Computed values

Q: What does r2SCAN give for LuTiSi (space group P4/nmm, No. 129)?
A: The bulk modulus B0 is 102 GPa.

Q: What does r2SCAN give for Ca₂Mn₂N₃ (space group C2/m, No. 12)?
A: The bulk modulus B0 is 108 GPa.

Q: What does r2SCAN give for Sc₂Fe₃Ga (space group R3̄m, No. 166)?
A: The bulk modulus B0 is 108 GPa.

Q: What does r2SCAN+U give for ZnCrRhO₄ (space group Imma, No. 74)?
A: The bulk modulus B0 is 200 GPa.

Q: What does r2SCAN give for MnPtZn2 (space group Pmmn)?
A: The bulk modulus B0 is 140 GPa.

Task: estimate the r2SCAN+rVV10 result for C₄H₄BrCsN₂O₃ (space group P2₁/c, No. 14).
Answer: bulk modulus B0 15 GPa

Task: estimate the r2SCAN result for La₂Ir₃Al₉ (space group Cmcm, No. 63).
Answer: bulk modulus B0 130 GPa

Q: What does r2SCAN give for SrIrSn2 (space group Cmcm)?
A: The bulk modulus B0 is 66 GPa.

Task: estimate the r2SCAN+rVV10 result for V₂Te₉ (space group C2/c, No. 15).
Answer: bulk modulus B0 18 GPa

Q: What does r2SCAN give for La₂PdZn (space group P2₁/m, No. 11)?
A: The bulk modulus B0 is 49 GPa.

Q: What does r2SCAN give for Co₅Ni₇ (space group Cmmm, No. 65)?
A: The bulk modulus B0 is 223 GPa.

Q: What does r2SCAN+rVV10 give for BaCaLa₂Te₄ (space group P2/m, No. 10)?
A: The bulk modulus B0 is 47 GPa.